First-principles data

a bilayer of BiTeI (Te-Bi-I from the bottom) on BiTeI (I-Bi-Te from the bottom) midway between AcB CaB and AcB AbC stacking, sites lettered from the bottom, anions in capitals / r²SCAN+rVV10 (remark: not checked against measurements) / energy relative to AcB CaB stacking 25.47 meV per unit cell / perpendicular distance between facing atomic planes of neighbouring layers 3.377 Å